Calculated properties

HfRb$_{2}$IBr$_{5}$ in I4mm; r2SCAN+rVV10; hole mass (in the ab plane): 1.8 m_e; hole mass (along c): 0.67 m_e
PuLiKBr$_{6}$ in P-31c; r2SCAN+rVV10 shifted to the HSE06 gap; refractive index at 589 nm (across c): 1.97; refractive index at 589 nm (along c): 1.89
V$_{2}$CeBaO$_{8}$ in P-3m1; HSE06; computed band gap: 3.68 eV
K$_{2}$Be(SeO$_{4}$)$_{2}$·2H$_{2}$O in P2$_{1}$/c; r2SCAN + SOC; r2SCAN gap with the coupling: 4.71 eV
MgNi3Ge2 in P63/mmc; r2SCAN; field gradient Vzz (Mg): -0.22 ×10²¹ V/m²; field gradient's asymmetry (Mg): 0.00; quadrupole coupling size (Mg): 1.05 MHz; highest NQR line (Mg): 0.316 MHz; field gradient Vzz (Ge): 9.55 ×10²¹ V/m²; field gradient's asymmetry (Ge): 0.00
HfNiCsS$_{3}$ in Cmcm; r2SCAN; mean Bader charge (Cs): 0.82 e; mean Bader charge (Ni): 0.48 e; mean Bader charge (Hf): 2.19 e; mean Bader charge (S): -1.16 e
Mn2C in P-31m; r2SCAN; resistivity times mean free path along worst axis: 17.3 ×10⁻¹⁶ Ω m²; spin polarisation of current: 55 %
MnP$_{2}$S$_{8}$ in P-1; r2SCAN+rVV10 shifted to the HSE06 gap; refractive index at long wavelengths: 2.94; electronic permittivity: 8.67; refractive index at 589 nm: 3.05; birefringence at long wavelengths: 0.590; birefringence at 589 nm: 0.981; onset of direct absorption at 1 per μm: 1.05 eV
NpSrTlBr$_{6}$ in P-31c; r2SCAN+U; electrons per atom (filled shells, Tl 6s): 2.0; band centre from the valence band top (filled shells, Tl 6s): -4.10 eV; electrons per atom (filled shells, Tl 6p): 0.7; electrons per atom (filled shells, Np 6d): 1.7; electrons per atom (filled shells, Np 5f): 4.2; band centre from the valence band top (filled shells, Np 5f): -0.30 eV
SrCuIn in C2/m; r2SCAN; colour CIELAB (L*): 80; colour CIELAB (a*): 4; colour CIELAB (b*): 5; colour CIELAB (C*): 6
CsBrO$_{4}$ in I4$_{1}$/amd; r2SCAN; gap slope with pressure: 4.8 meV/GPa; computed gap slope with log volume: -0.09 eV; computed least direct gap slope with log volume: -0.09 eV; hydrostatic bulk modulus: 18.0 GPa
Ti3W(PO4)6 in R3; r2SCAN; gap slope with pressure: 24.4 meV/GPa; computed gap slope with log volume: -1.55 eV; computed least direct gap slope with log volume: -1.99 eV; hydrostatic bulk modulus: 63.4 GPa